First-principles data

Compound  Space group  System  Method  Remark  Surface energy [J/m^2]
BaHfSe3  Cmcm  (001) facet, 10.4 Å thick film  GGA-PBEsol  -  0.38
Ta3Mo  P21/m  (010) facet, 4.6 Å thick film  BEEF-vdW  doubtful: it includes the strain energy of another functional's geometry  2.70
Hf5Pd3  P4/mmm  (110) facet, 11.4 Å thick film  MACE-MPA-0 (machine-learned potential)  -  1.55
TaMoSi2C4  P3m1  (11-20) surface, 7.8 Å film  rev-vdW-DF2  doubtful: it includes the strain energy of another functional's geometry  2.33